Simulation summary

According to r2SCAN+rVV10, CdPb<sub>2</sub>As<sub>2</sub> (space group R-3m, rhombohedral) has a mean density of states in a window of roughly ±0.2 eV centred on E<sub>F</sub> of 0.256 states/eV per atom.
At the TM level, costibite (cobalt antimony sulfide) shows a mean density of states in a window of roughly ±0.2 eV centred on E<sub>F</sub> of 0.124 states/eV per atom.
According to r2SCAN, TiRhZn (space group C2/c, monoclinic) has a mean density of states in a window of roughly ±0.2 eV centred on E<sub>F</sub> of 0.580 states/eV per atom.
According to r2SCAN, A15 Nb<sub>3</sub>Ir (+0.5% biaxial strain parallel to (001)) has a mean density of states in a window of roughly ±0.2 eV centred on E<sub>F</sub> of 0.563 states/eV per atom, an E(ε) − E(0) of 1.344 meV per atom and an avg. in-plane stress (+ = tension) of 2.490 GPa.
According to WC, VAgSi<sub>2</sub> (space group P4/mmm, tetragonal) has a mean density of states in a window of roughly ±0.2 eV centred on E<sub>F</sub> of 0.553 states/eV per atom.
At the HSE06 level, YCo<sub>2</sub>NiB (space group P4/mmm, tetragonal) (remark: doubtful: a missing or small moment may come from starting with too little spin, or none) shows a mean density of states in a window of roughly ±0.2 eV centred on E<sub>F</sub> of 0.099 states/eV per atom, a shear modulus (VRH average) of 85.24 GPa, a polycrystalline Young's modulus (Hill) of 220.9 GPa, a C<sub>11</sub> of 351.8 GPa, a C<sub>12</sub> of 110.7 GPa and a C<sub>13</sub> of 84.62 GPa.
According to PBEsol, Ba<sub>2</sub>SnBiO<sub>6</sub> (space group Fm-3m, cubic) has a mean density of states in a window of roughly ±0.2 eV centred on E<sub>F</sub> of 0.110 states/eV per atom, a shear modulus (VRH average) of 75.48 GPa, a polycrystalline Young's modulus (Hill) of 190.3 GPa, a C<sub>11</sub> of 261.5 GPa, a C<sub>12</sub> of 68.18 GPa and a C<sub>44</sub> of 63.93 GPa.
At the HSE06 level, VNi<sub>5</sub> (space group C2/m, monoclinic) (+1.5% axial strain in the [001] direction) shows a mean density of states in a window of roughly ±0.2 eV centred on E<sub>F</sub> of 0.516 states/eV per atom, an E(ε) − E(0) of 1.351 meV per atom and an applied uniaxial stress (σ > 0 for tension) of 2.739 GPa.
According to MS2, ditungsten boride (space group I4/mcm, tetragonal) has a mean density of states in a window of roughly ±0.2 eV centred on E<sub>F</sub> of 0.567 states/eV per atom.
According to r2SCAN, Ba<sub>2</sub>IrO<sub>4</sub> (space group I4/mmm, tetragonal) (+1% biaxial strain parallel to (110)) has a mean density of states in a window of roughly ±0.2 eV centred on E<sub>F</sub> of 0.511 states/eV per atom, an E(ε) − E(0) of 2.014 meV per atom and an avg. in-plane stress (+ = tension) of 2.037 GPa.
At the HSE06 level, ZrCo<sub>3</sub>Si<sub>2</sub> (space group P6/mmm, hexagonal) shows a mean density of states in a window of roughly ±0.2 eV centred on E<sub>F</sub> of 0.306 states/eV per atom, a shear modulus (VRH average) of 150.4 GPa, a polycrystalline Young's modulus (Hill) of 368.6 GPa, a C<sub>11</sub> of 415.6 GPa, a C<sub>12</sub> of 88.13 GPa and a C<sub>13</sub> of 133.6 GPa.
According to HSE06, Ti6N (space group P-31m) (+1.5% biaxial strain in the (0001) plane, other dimensions held) has a mean density of states in a window of roughly ±0.2 eV centred on E<sub>F</sub> of 0.449 states/eV per atom, an E(ε) − E(0) of 7.535 meV per atom and an avg. in-plane stress (+ = tension) of 5.151 GPa.
At the SOGGA level, CaPdCuZn (space group R3m, rhombohedral) shows a mean density of states in a window of roughly ±0.2 eV centred on E<sub>F</sub> of 0.412 states/eV per atom and a mean carrier speed at the Fermi energy of 7.649 10⁵ m/s.
At the PBEsol level, Ti<sub>2</sub>V<sub>3</sub>Cr (space group R-3m, rhombohedral) shows a mean density of states in a window of roughly ±0.2 eV centred on E<sub>F</sub> of 1.633 states/eV per atom, a shear modulus (VRH average) of 37.10 GPa, a polycrystalline Young's modulus (Hill) of 103.8 GPa, a C<sub>11</sub> of 225.3 GPa, a C<sub>12</sub> of 142.0 GPa and a C<sub>13</sub> of 143.2 GPa.
At the LDA (VWN) level, HfRuRhGa (space group F-43m) (+4.5% biaxial strain in the (001) plane, other dimensions held) shows a mean density of states in a window of roughly ±0.2 eV centred on E<sub>F</sub> of 0.161 states/eV per atom and a mean carrier speed at the Fermi energy of 3.923 10⁵ m/s.
At the HSEsol level, TiNbMoCu (space group F-43m, cubic) (-0.5% biaxial strain parallel to (001)) shows a mean density of states in a window of roughly ±0.2 eV centred on E<sub>F</sub> of 0.738 states/eV per atom, a mean carrier speed at the Fermi energy of 4.208 10⁵ m/s, an E(ε) − E(0) of 0.373 meV per atom and an avg. in-plane stress (+ = tension) of -0.956 GPa.
According to PBEsol, B2 MgLa (space group Pm-3m) has a mean density of states in a window of roughly ±0.2 eV centred on E<sub>F</sub> of 1.014 states/eV per atom, a mean carrier speed at the Fermi energy of 3.729 10⁵ m/s, a direction-averaged Drude plasma frequency of 3.809 eV and a bulk resistivity × MFP, directional mean of 14.47 10⁻¹⁶ Ω m².
At the r2SCAN level, InPtAl5 (space group P4/mmm) shows a mean density of states in a window of roughly ±0.2 eV centred on E<sub>F</sub> of 0.370 states/eV per atom.
According to HSE06, VW (space group Fd-3m, cubic) ((111)-plane biaxial strain: +1.5%, cell clamped out of plane) has a mean density of states in a window of roughly ±0.2 eV centred on E<sub>F</sub> of 0.775 states/eV per atom, a mean carrier speed at the Fermi energy of 5.935 10⁵ m/s, an E(ε) − E(0) of 9.624 meV per atom and an avg. in-plane stress (+ = tension) of 6.913 GPa.
At the GAM level, Si<sub>3</sub>C (space group P3m1, trigonal) shows a mean density of states in a window of roughly ±0.2 eV centred on E<sub>F</sub> of 0.161 states/eV per atom, a mean carrier speed at the Fermi energy of 4.505 10⁵ m/s, a direction-averaged Drude plasma frequency of 2.424 eV, an in-plane Drude plasma frequency of 2.671 eV, a c-axis Drude plasma frequency of 1.832 eV and a bulk resistivity × MFP, directional mean of 40.08 10⁻¹⁶ Ω m².
According to LDA, YHfPt<sub>4</sub>Al<sub>2</sub> (space group P-6m2, hexagonal) has a mean density of states in a window of roughly ±0.2 eV centred on E<sub>F</sub> of 0.534 states/eV per atom.
At the PBEsol+SOC level, CePdP (space group P6<sub>3</sub>/mmc, hexagonal) shows a mean density of states in a window of roughly ±0.2 eV centred on E<sub>F</sub> of 2.724 states/eV per atom, a maximum spin magnetic moment on a single atom of 0.686 μ_B and a magnitude of the largest atomic orbital magnetic moment of 0.499 μ_B.
According to r2SCAN-L, Cs<sub>3</sub>AgTe (space group P6<sub>3</sub>/m, hexagonal) (-1.5% strain along the [0001] axis, no transverse cell relaxation) (remark: doubtful) has a mean density of states in a window of roughly ±0.2 eV centred on E<sub>F</sub> of 0.381 states/eV per atom.
At the PBEsol level, PdIn<sub>2</sub> (space group Fm-3m, cubic) shows a mean density of states in a window of roughly ±0.2 eV centred on E<sub>F</sub> of 0.374 states/eV per atom, a mean carrier speed at the Fermi energy of 11.70 10⁵ m/s, a shear modulus (VRH average) of 27.42 GPa, a polycrystalline Young's modulus (Hill) of 74.75 GPa, a C<sub>11</sub> of 125.0 GPa and a C<sub>12</sub> of 74.21 GPa.
At the SOGGA11 level, MgTiZn (space group P4/nmm, tetragonal) shows a mean density of states in a window of roughly ±0.2 eV centred on E<sub>F</sub> of 0.747 states/eV per atom.
At the r2SCAN level, La<sub>3</sub>Zn<sub>2</sub> (space group I4/mmm, tetragonal) shows a mean density of states in a window of roughly ±0.2 eV centred on E<sub>F</sub> of 0.957 states/eV per atom, a shear modulus (VRH average) of 21.35 GPa, a polycrystalline Young's modulus (Hill) of 53.00 GPa, a C<sub>11</sub> of 66.56 GPa, a C<sub>12</sub> of 30.75 GPa and a C<sub>13</sub> of 22.80 GPa.
At the rev-vdW-DF2 level, TiCoSi (space group P-62m, hexagonal) (+1.2% axial strain in the [11-20] direction) shows a mean density of states in a window of roughly ±0.2 eV centred on E<sub>F</sub> of 0.736 states/eV per atom.
According to mBEEF, HfCu3S4 (space group P-43m) (on the lattice of HfAg3S4) has a mean density of states in a window of roughly ±0.2 eV centred on E<sub>F</sub> of 1.050 states/eV per atom.
According to rVV10, 1T-PtSe2 (space group P-3m1) has a mean density of states in a window of roughly ±0.2 eV centred on E<sub>F</sub> of 0.268 states/eV per atom and a mean carrier speed at the Fermi energy of 3.964 10⁵ m/s.
According to optB88-vdW, FeCo<sub>4</sub>Pd (space group P2/m, monoclinic) has a mean density of states in a window of roughly ±0.2 eV centred on E<sub>F</sub> of 0.984 states/eV per atom, a spin polarization near the Fermi level of -71.12 % and a maximum spin magnetic moment on a single atom of 2.698 μ_B.
According to r2SCAN, FeMn<sub>4</sub>Ge<sub>3</sub> (space group P4/mmm, tetragonal) has a mean density of states in a window of roughly ±0.2 eV centred on E<sub>F</sub> of 0.498 states/eV per atom, a spin polarization near the Fermi level of -12.87 % and a maximum spin magnetic moment on a single atom of 3.539 μ_B.
According to WC, Cs2NaCdF6 (space group Fm-3m) (+3.6% biaxial strain in the (001) plane, other dimensions held) has a mean density of states in a window of roughly ±0.2 eV centred on E<sub>F</sub> of 0.881 states/eV per atom.